crystal; space group; case; functional; remark; result
interstitial H in amorphous In-Si oxide (In:Si = 5:1); -; mean over sites; HSE06 (relaxed in HSE06); "a learned potential made the glass; probably too shallow; leaves out levels buried in the valence band, so may be too shallow"; filled Kohn-Sham level of H relative to the conduction band minimum (charge -1) -2.06 eV
reaction Ru(acac)2* + H* → Ru(acac)* + Hacac* on Al/Ru-terminated RuAl(110); -; Hacac: acetylacetone (enol), acac: acetylacetonate; harmonic transition-state theory on RPBE//rev-vdW-DF2; "the saddle is only one stage's, and another may be higher; DFT didn't follow the whole path"; "log10 of the forward rate constant in s⁻¹ (200 °C, per site at unit coverages) -8.6; log10 of the forward rate constant in s⁻¹ (300 °C, per site at unit coverages) -4.8; log10 of the forward rate constant in s⁻¹ (400 °C, per site at unit coverages) -2.1; log10 of the backward rate constant in s⁻¹ (300 °C, per site at unit coverages) -0.2"
bare (0001)-oriented β-Si3N4 surface; -; "C atom (in C6H18N3Si; bonded to 3 H and N; C-N 1.49 Å) of reacted SiH(NMe2)3 (split into C6H18N3Si (on N and Si) and H (on N)), surface coverage 0.67 nm⁻²"; r2SCAN ΔSCF on r2SCAN+rVV10 geometries; "not checked against measurements; the surface is metastable, as it has a lower form; other products may be lower"; "core-level C 1s binding-energy shift (relative to C bonded to 3 H and N in gaseous SiH(NMe2)3) -0.61 eV; initial-state part of the C 1s shift (relative to C bonded to 3 H and N in gaseous SiH(NMe2)3) 0.63 eV; final-state (screening) part of the C 1s shift (relative to C bonded to 3 H and N in gaseous SiH(NMe2)3) -1.24 eV"
BCl3(ads) on clean Nb(110); -; adsorbed as the whole molecule, 0.81 per square nanometre; rev-vdW-DF2; "the same calculation in r2SCAN+rVV10 missed its lab check; at best metastable, as a reacted form is lower in r2SCAN+rVV10"; adsorption energy (negative if bound) -2.26 eV
neutral-water cleavage of the Si-Si bond in SiH3-SiH3, a cluster model for silicon, in the aqueous phase; -; no further explicit waters, etchant at 1 mol/L, direct path with no adduct; ωB97M-V/C-PCM//B3LYP-D4; this method missed its lab check; "Gibbs energy barrier at 25 °C (largest rise from the reactants or any minimum reached first) 177.0 kJ/mol; log10 of the Eyring rate per bond in s⁻¹ (25 °C, in pure water) -18.2"
non-crystalline In–Ga–Zn oxide with [In]:[Ga]:[Zn] = 1:3:6; -; "O atom (bonded to 2 Ga and 1 Zn; 2.91 Å from the defect) at interstitial H (charge +1; as a hydroxyl; nearest metals Zn at 2.3 Å, Zn at 2.4 Å, Ga at 2.5 Å, Zn at 2.6 Å and Ga at 2.7 Å)"; DFT (r2SCAN); "such values missed their lab check; a learned potential made the glass"; "quadrupole coupling C_Q of ¹⁷O 4.81 MHz; field-gradient asymmetry η 0.46"
amorphous-phase Hf2Si2O5N2; -; reaction Si-O + H2 → Si-H + H-O of one molecule with one Si-O bond, one typical bond, r = 1.66 Å, attacked Si with CN_O = 2 and CN_N = 2, leaving O with CN_Si = 1 and CN_Hf = 2, leaving-atom angles to the bond 92°/97°; r2SCAN on r2SCAN+rVV10 geometries; "the same calculation in r2SCAN+rVV10 missed its lab check on reaction energies; a learned potential made the glass; other bonds change too; the search is unsure in glasses with a metal"; reaction energy (from the free gas and the empty glass, negative if favourable) 1.98 eV
zinc blende Si0.5Ge0.5; -; substitutional Mn impurity at the Si site (Mn_Si), an ordered alloy, charge +1, spin 1, about Td symmetry, nucleus: Ge with 4 Si at 2.40 to 2.41 Å, 6.07 Å from the atom with the most spin, mean of 12 alike; PBEsol on HSE06 geometries; may be spin-contaminated; net spin on the atom (in its Voronoi cell) -0.015 electrons
CuAu-I ordered In0.5Ga0.5As; -; substitutional Ru impurity at the Ga site (Ru_Ga), total spin moment of 0 μB in the +1 charge state and 1 μB in the 0 charge state; DFT (r2SCAN); "one charge would lose its carrier to a band; such values missed their lab check"; "relaxation energy (charge +1, from the geometry of charge 0) 0.15 eV; Huang Rhys factor (charge +1, from the geometry of charge 0) 12; effective phonon energy (charge +1, along the +1/0 configuration coordinate) 11 meV; relaxation energy (charge 0, from the geometry of charge +1) 0.14 eV; Huang Rhys factor (charge 0, from the geometry of charge +1) 11; effective phonon energy (charge 0, along the +1/0 configuration coordinate) 11 meV"
the aqueous equilibrium [Sn(C3H2O4)(OH)2(H2O)2] ⇌ [Sn(C3H2O4)(OH)3(H2O)]⁻ + H⁺; -; ligand, in any protonation state: malonate; r2SCAN-D4/SMD//B3LYP-D4 with no outer waters and a literature proton hydration energy; "the same calculation in ωB97M-V/SMD missed its lab check; the method's mean absolute error on like measurements is 4.0 log units"; pKa at 25 °C 0.1
3C-SiC; -; substitutional Pt impurity at the Si site (Pt_Si), minimum-energy configuration at every charge state; DD-r2SCAN; not checked against measurements; "lowest principal value of the elastic dipole (positive if it expands the crystal) (charge +1, Fermi level at the valence band top) 6.6 eV; middle principal value of the elastic dipole (positive if it expands the crystal) (charge +1, Fermi level at the valence band top) 6.6 eV; highest principal value of the elastic dipole (positive if it expands the crystal) (charge +1, Fermi level at the valence band top) 13.1 eV"
wurtzite GaN with substitutional Mg on 18.8% of cations, charge-compensated by N vacancies on 6.25% of the N sublattice; -; 0 GPa, Ga39Mg9N45 quasirandom supercell, single configuration; HSE06 on r2SCAN+rVV10 geometries; this method missed its lab check; computed band gap (counting any defect levels) 1.54 eV
InGaZnO4; P2/m, No. 10; substitutional W impurity at the Ga site (W_Ga), Ga and Zn ordered in rows, charge +2, spin 1/2, about Cs symmetry, nucleus: Ga with 4 O at 1.87 to 1.92 Å, 3.26 Å from the atom with the most spin; hybrid DFT (HSE06); "sensitive to the k-mesh; the isotropic part lacks core polarization"; "isotropic ⁶⁹Ga hyperfine coupling a 173 MHz; axial ⁶⁹Ga hyperfine coupling b (A∥ = a + 2b) 4.35 MHz"
reaction Mo(N(CH3)2)4* → Mo(CH3NCH2)(N(CH3)2)3* + H* on Si-terminated tetragonal MoSi2(112) precovered with 4.8 CH3 per nm²; -; surface cell area 1.65 nm²; rev-vdW-DF2; the barrier may be too high, as the path starts above the reactants' lowest state; "C-H distance in the transition state (breaking bond) 1.53 Å; magnitude of the transition state's imaginary frequency (rigid slab) 1183 cm-1; net Bader charge on the adsorbate in the transition state -0.14 e; zero-point correction to the forward barrier -0.16 eV"
CoSi2; Fm-3m, No. 225; Ga diffusion by exchange with a vacancy, substituting for Si, as a complex with a vacant Si site; optB86b-vdW on r2SCAN geometries; "not checked against measurements; a structure wasn't relaxed in its final electronic state; a saddle isn't fully relaxed; an upper bound; activation energies built on it missed their lab check"; "migration barrier (in all three dimensions) 1.56 eV; top of the highest hop in which the guest moves (above the lowest guest-vacancy pair) 0.97 eV"
amorphous In-Zn mixed oxide with a molar In-to-Zn ratio of 1:3; -; "O atom (bonded to 1 In and 3 Zn; 2.67 Å from the defect) at an O vacancy holding one H (charge -1; as H on metal; the missing O was bonded to 1 In and 3 Zn; nearest metals Zn at 1.9 Å, Zn at 2.0 Å, Zn at 2.1 Å, In at 2.2 Å and Zn at 3.1 Å)"; HSE06 on r2SCAN geometries; "such values missed their lab check; a learned potential made the glass; it may ionize in a larger cell; metals trap two of the electrons, and in HSE06 such forms are almost never as stable as charge +1"; quadrupole coupling C_Q of ¹⁷O 3.21 MHz
amorphous In-Ga mixed oxide with a molar In-to-Ga ratio of 1:5; -; O atom (bonded to 2 Ga at 1.78 Å), defect-free quenched configuration #6; HSE06 on r2SCAN geometries; "such values missed their lab check; a learned potential made the glass"; quadrupole coupling C_Q of ¹⁷O -6.00 MHz
a-Al2O3/a-In3GaZn2O8 stack; -; "In atom (bonded to 5 O at 2.03 to 2.25 Å; 3.2 Å from the defect's centre; 5.1 Å into the amorphous In3GaZn2O8 from the interface) at an O vacancy with added 2 H (charge +4; 2.3 Å into the amorphous In3GaZn2O8 from the interface) in a stack"; HSE06 ΔSCF; "atoms' shifts narrowly missed their lab check; one small model of the interface; includes a wider rearrangement of the stack; an unsure alignment; the passivant doesn't stay bonded at the defect; the defect has rebonded away from its first site"; core-level In 3d binding-energy shift (relative to the mean line inside the amorphous In3GaZn2O8 without the defect) 1.15 eV
rhombohedral YOF; R-3m; interstitial Cr; DD-RSH-CAM; "a lower state may be missing; less sure for a partly filled d or f shell; the carriers may be the host's own; a charge may not be stable; the host's gap may be too wide; this method missed its lab check"; "transition level above valence band (+4/+3) 1.12 eV; transition level below conduction band (+4/+3) 7.40 eV; transition level above valence band (-1/-2) 7.62 eV; transition level below conduction band (-1/-2) 0.90 eV"
ferroelectric o-phase (Pca21) Hf0.5Zr0.5O2 (001) layer between two grounded Ta-terminated TaN (111) contacts; -; ordered alloy slab spanning 8 cation planes, NaCl-structure TaN constrained to the film's in-plane lattice, one domain, abrupt interfaces, 1/2 extra oxygen per outermost cation at the top interface, P referenced to cubic fluorite and pointing away from that interface; PBEsol on r2SCAN+rVV10 geometries; "the same calculation in HSE06 missed its lab check; an electrode reconstructed"; "electron barrier (interface that the polarization points away from) 0.55 eV; electron barrier (interface that the polarization points toward) 1.54 eV; hole barrier (interface that the polarization points away from) 3.51 eV; hole barrier (interface that the polarization points toward) 2.53 eV"
Al3Ti; I4/mmm, No. 139; free-standing (101) nanofilm (thickness 1.13 nm), D0₂₂ structure, 13 atomic layers, Al-terminated on both faces with the cut 0.87 Å above the next Al layer, 300 K, current along [010], projected on atomic spheres; DFT (r2SCAN); -; share of the ballistic conductance (layer 7 from the top, Ti) 26.2 %
reaction Co(iPr-amd)2(g) + 2 Al(CH3)3(g) → Co(s) + 2 Al(iPr-amd)(CH3)2(g) + 1/2 CH3CH2CH3(g) + 1/2 CH4(g); -; iPr-amd: N,N'-diisopropylacetamidinate; ωB97M-V with measured sublimation enthalpies; this method missed its lab check; reaction enthalpy at 298 K -4.71 eV
Si vacancy near the interface of a SiO2 layer on 4H-SiC(1-100); -; site bonded to 3 C + 1 O, 4H-SiC region, 0.2 Å from interface 2; TASK; "one site in one model; the same calculation in HSE06 missed its lab check"; effective correlation energy U (charge -3) 0.62 eV
interstitial hydrogen near the GeO2/Ge(110) heterointerface; -; site in a-GeO2 at 1.3 Å from interface no. 2, coordinated by 1 O in the +1 state and by 1 O in the -1 state; hybrid DFT (HSE06); "one site in one model; one charge is only metastable; its rebonding leaves an atom further out short of a bond; the H stays a proton, with its electrons on the stack's own atoms; this method missed its lab check"; "transition level above valence band of Ge (+1/0) 0.94 eV; transition level below conduction band of Ge (+1/0) -0.27 eV; transition level above valence band of amorphous GeO2 (+1/0) 4.32 eV; transition level below conduction band of amorphous GeO2 (+1/0) 0.86 eV"